DFT results

* Hf(OiPr)4 adsorbed on amorphous SiO2 with 2.1 OSiMe3 and 2.1 OH per nm², 0.69 intact molecules per nm²: RPBE-D3//r2SCAN+rVV10 (remark: not checked against measurements; one small patch, and a learned potential made the glass; counts from the monomer, though the vapour can be largely dimers; the surface is metastable, as it has a lower form; at best metastable, as a reacted form is lower in r2SCAN+rVV10) adsorption energy (negative if bound) -0.75 eV